First-principles data

1. diffusion of the interstitial O along the coincidence interface of tetragonal MoSi2(110) with β-Si3N4(0001), commensurate 3:1 interface supercell, rotated 29.9°, Si<sub>3</sub>N<sub>4</sub> strained 3.1%/2.8%: PBEsol (remark: the same calculation in r2SCAN missed its lab check; an idealized interface; some host atoms leave their sites in the lowest form) E<sub>segr</sub> vs the same defect in bulk MoSi<sub>2</sub> (<0 = bound) -3.53 eV